According to r2SCAN meta-GGA, La₅PtSi₄ in Cmcm, no. 63 has a net magnetic moment μ of 0.04 μB/atom.
In the lab, Bi2O2(SeO3) (Aem2) shows a formation enthalpy of -884.5 kJ/mol (polycrystal, 298.15 K, decomposition equilibrium). At the r²SCAN+rVV10 level, Bi2O2(SeO3) in Cm shows a formation energy per atom of -1.22 eV/atom.
At the r²SCAN+U level, Tl₃CoCl₆ in R3̄, no. 148 shows a calculated E_g of 0.00 eV.
At the r²SCAN+U level, Li₂CrCl₃F in C2/m, no. 12 (remark: the magnetic order is undecided) shows a largest atomic magnetic moment of 3.16 μB, a magnetisation μ_0M of 0.37 T and an energy gain of the FM state over the most stable alternative spin configuration of 0.5 meV per magnetic atom.